Computed values

| formula | symmetry | case | theory | remark | result |
|---|---|---|---|---|---|
| monoclinic zirconia | No. 14 | (Sr_{Zr} + Ta_{Zr}) complex, charge 0, spin 1/2, about C1 symmetry, nucleus: Zr with 7 O at 2.04 to 2.24 Å, 3.13 Å from the atom with the most spin | DD-PBE0 on HSE06 geometries | this charge is never the stable one | ⁹¹Zr nuclear quadrupole coupling constant (NQCC) -23.9 MHz; atomic spin population (Voronoi partitioning) -0.004 electrons |
| HfZrO4 | Pc | Sr on Hf's site next to W on Hf's site, polar orthorhombic phase, Hf and Zr in alternate (001) planes, charge -2, spin 1, about C1 symmetry, nucleus: Zr with 7 O at 2.04 to 2.25 Å, 3.43 Å from the atom with the most spin | DD-PBE0 on HSE06 geometries | not checked against measurements | ⁹¹Zr nuclear quadrupole coupling constant (NQCC) 18.7 MHz |